DFT results

clean Cu(111), reaction NMe3 → C3H8N* + H* (by C-H scission; NMe3 = trimethylamine), in-plane cell area 0.88 nm² by r²SCAN+rVV10 (remark: this method missed its lab check on barriers) → activation barrier from the adsorbed state 1.19 eV, transition-state energy referenced to the reactants at infinite separation 0.15 eV